Calculated properties

Crystal; Symmetry; Case; Functional; Atomic volume [Å^3/atom]
Mo2Ti2C3; C2/m, monoclinic; +2.25% equibiaxial strain in (001); GGA-PBEsol; 11.5
CoAlLi2O4; P2/m, monoclinic; -; GGA-PBEsol; 8.0